compound, symmetry, theory, rigidity modulus [GPa], modulus of elasticity [GPa]
RbScS2, R-3m, r²SCAN, 32.8, 81
Ti5WSi4, P4/m, r²SCAN, 117.8, 287